First-principles data

Task: estimate the ωB97M-V//ωB97X-D3(BJ) result for the gas-phase I-loss channel [MnI(CO)₄]⁺ → [Mn(CO)₄]⁺ + I (remark: not checked against measurements; far from the other functionals; a ground state's spin is unsure).
Answer: ΔE_diss(0 K) 1.94 eV

Task: estimate the ωB97M-V//ωB97X-D3(BJ) result for the gas-phase Br-loss channel [GeBr₃I]⁺ → [GeBr₂I]⁺ + Br (remark: not checked against measurements).
Answer: ΔE_diss(0 K) 1.16 eV

Q: What does ωB97M-V//ωB97X-D3(BJ) give for the gas-phase dissociation AlF2(NH2)⁻ → AlF(NH2)⁻ + F (remark: not checked against measurements)?
A: The ΔE_diss(0 K) is 5.48 eV.

Q: What does ωB97M-V//ωB97X-D3(BJ) give for gas-phase cleavage of ZrCl₃(NH₂)⁺ into ZrCl₃ and NH₂ with charge retention on NH₂ (remark: not checked against measurements)?
A: The ΔE_diss(0 K) is 5.57 eV.

Q: What does ωB97M-V//ωB97X-D3(BJ) give for the gas-phase dissociation AlH(nBu)⁻ → AlH + nBu⁻ (remark: not checked against measurements)?
A: The ΔE_diss(0 K) is 2.70 eV.

Task: estimate the ωB97M-V//ωB97X-D3(BJ) result for the gas-phase dissociation AlBr2I⁻ → AlBr2 + I⁻ (remark: not checked against measurements).
Answer: ΔE_diss(0 K) 1.98 eV

Task: estimate the ωB97M-V//ωB97X-D3(BJ) result for the gas-phase unimolecular decomposition of the SnHCl₃ cation to SnCl₃ + H⁺ (remark: not checked against measurements).
Answer: ΔE_diss(0 K) 5.43 eV

Task: estimate the ωB97M-V//ωB97X-D3(BJ) result for the gas-phase dissociation Sb(vinyl)⁺ → Sb + C2H3⁺ (remark: not checked against measurements).
Answer: ΔE_diss(0 K) 3.18 eV

Task: estimate the ωB97M-V//ωB97X-D3(BJ) result for the gas-phase dissociation YOBr⁺ → YBr + O⁺ (remark: not checked against measurements).
Answer: ΔE_diss(0 K) 11.54 eV

Task: estimate the ωB97M-V//ωB97X-D3(BJ) result for the gas-phase dissociation HfCp2F⁺ → HfCp2 + F⁺ (remark: not checked against measurements; a ground state's spin is unsure).
Answer: ΔE_diss(0 K) 18.53 eV

Task: estimate the ωB97M-V//ωB97X-D3(BJ) result for the gas-phase dissociation SiMe3I⁺ → SiMe2I⁺ + CH3 (remark: not checked against measurements).
Answer: ΔE_diss(0 K) 1.71 eV

Q: What does ωB97M-V//ωB97X-D3(BJ) give for the gas-phase dissociation SiF3Br⁻ → SiF2Br + F⁻ (remark: not checked against measurements)?
A: The ΔE_diss(0 K) is 3.87 eV.

Q: What does ωB97M-V//ωB97X-D3(BJ) give for the gas-phase dissociation SiH(NEt2)⁺ → SiH + NEt2⁺ (rearranged) (remark: not checked against measurements)?
A: The ΔE_diss(0 K) is 1.29 eV.

Task: estimate the ωB97M-V//ωB97X-D3(BJ) result for the gas-phase dissociation TaF4(NCO)⁺ → TaF4 + NCO⁺ (remark: not checked against measurements).
Answer: ΔE_diss(0 K) 5.35 eV

Q: What does ωB97M-V//ωB97X-D3(BJ) give for the dissociation of MoH₂Cl₂⁻ into MoH₂Cl and Cl⁻ in the gas phase (remark: not checked against measurements)?
A: The ΔE_diss(0 K) is 2.83 eV.

Task: estimate the ωB97M-V//ωB97X-D3(BJ) result for the gas-phase dissociation Ti(C5Me5)⁺ → Ti⁺ + C5Me5 (remark: not checked against measurements).
Answer: ΔE_diss(0 K) 4.67 eV

Task: estimate the ωB97M-V//ωB97X-D3(BJ) result for the gas-phase dissociation SnF4(PMe3)⁺ → SnF4⁺ + PMe3 (remark: not checked against measurements).
Answer: ΔE_diss(0 K) 6.43 eV

Q: What does ωB97M-V//ωB97X-D3(BJ) give for the gas-phase dissociation ZnEt(NCO)⁻ → ZnEt + NCO⁻ (remark: not checked against measurements)?
A: The ΔE_diss(0 K) is 1.33 eV.

Task: estimate the ωB97M-V//ωB97X-D3(BJ) result for the gas-phase dissociation As(OMe)2⁺ → As(OMe)⁺ + OCH3 (remark: not checked against measurements).
Answer: ΔE_diss(0 K) 4.02 eV

Q: What does ωB97M-V//ωB97X-D3(BJ) give for the gas-phase dissociation AlEtCl2⁺ → AlCl2 + C2H5⁺ (remark: not checked against measurements)?
A: The ΔE_diss(0 K) is 1.88 eV.

Task: estimate the ωB97M-V//ωB97X-D3(BJ) result for the gas-phase dissociation Si(GeH3)(OMe)3⁺ → Si(OMe)3⁺ + GeH3 (remark: not checked against measurements).
Answer: ΔE_diss(0 K) 0.78 eV

Q: What does ωB97M-V//ωB97X-D3(BJ) give for the gas-phase dissociation HfF4(NHMe2)⁻ → HfF4⁻ + HNMe2 (remark: not checked against measurements; the ion is at best metastable; a dipole-bound anion wouldn't show in this basis)?
A: The ΔE_diss(0 K) is 0.47 eV.

Task: estimate the ωB97M-V//ωB97X-D3(BJ) result for the gas-phase dissociation AlCl3(CO)⁺ → AlCl3⁺ + CO (remark: not checked against measurements).
Answer: ΔE_diss(0 K) 1.01 eV

Q: What does ωB97M-V//ωB97X-D3(BJ) give for the gas-phase dissociation SnMe(NMe2)2⁻ → SnMe(NMe2)⁻ + NMe2 (remark: not checked against measurements)?
A: The ΔE_diss(0 K) is 2.57 eV.

Task: estimate the ωB97M-V//ωB97X-D3(BJ) result for the gas-phase dissociation In(C5Me5)⁻ → In + C5Me5⁻ (remark: not checked against measurements; the ion is at best metastable).
Answer: ΔE_diss(0 K) 1.28 eV

Task: estimate the ωB97M-V//ωB97X-D3(BJ) result for the gas-phase dissociation Zr(MeCp)Me(OMe)⁺ → Zr(MeCp)Me + OCH3⁺ (rearranged) (remark: not checked against measurements).
Answer: ΔE_diss(0 K) 6.55 eV

Q: What does ωB97M-V//ωB97X-D3(BJ) give for the gas-phase dissociation Sn(vinyl)3⁺ → Sn(vinyl)2⁺ + C2H3 (remark: not checked against measurements)?
A: The ΔE_diss(0 K) is 3.39 eV.

Task: estimate the ωB97M-V//ωB97X-D3(BJ) result for the gas-phase dissociation NbF2Cl3⁺ → NbFCl3 + F⁺ (remark: not checked against measurements).
Answer: ΔE_diss(0 K) 11.41 eV

Q: What does ωB97M-V//ωB97X-D3(BJ) give for the gas-phase dissociation AlMe2Cl⁻ → AlMe2⁻ + Cl (remark: not checked against measurements)?
A: The ΔE_diss(0 K) is 4.65 eV.

Q: What does ωB97M-V//ωB97X-D3(BJ) give for the gas-phase unimolecular decomposition of the PFBr cation to PF + Br⁺ (remark: not checked against measurements)?
A: The ΔE_diss(0 K) is 6.06 eV.

Q: What does ωB97M-V//ωB97X-D3(BJ) give for H atom loss from gas-phase SiH₃(CF₃)⁻ to give SiH₂(CF₃)⁻ (remark: not checked against measurements; the ion is at best metastable)?
A: The ΔE_diss(0 K) is 1.19 eV.

Q: What does ωB97M-V//ωB97X-D3(BJ) give for the gas-phase dissociation AlH2(NHtBu)⁻ → AlH2 + NHtBu⁻ (remark: not checked against measurements; the ion is at best metastable)?
A: The ΔE_diss(0 K) is 3.49 eV.